Computed values

Compound  Case  Method  Remark  C 1s XPS binding energy referred to the vacuum level of the surface before adsorption and calibrated to a single measured peak [eV]
hydroxylated α-cristobalite SiO2(101) (single silanols, 4.9 OH/nm²)  C atom (in C2F3O2; bonded to 3 F and C) of the adsorbed product of the step OH* + CF3COOH → O2CCF3* + H2O, θ = 0.61 nm⁻²  HSE06 ΔSCF on r²SCAN+rVV10 geometries  its lab check passed, but had no case like this; the product may have lower forms  298.75
hydroxylated monoclinic HfO2(-111), with 2.3 terminal OH and 2.3 bridging OH per nm²  C atom (in C13H17Hf; bonded to 3 H and C; one of 2 alike) of the adsorbed product of the step O-H* + Hf(MeCp)2Me(OMe) → O-Hf(MeCp)2Me* + MeOH, coverage 0.76 per nm²  PBEsol ΔSCF on r²SCAN+rVV10 geometries  its lab check passed, but had no case like this; the product may have lower forms  289.71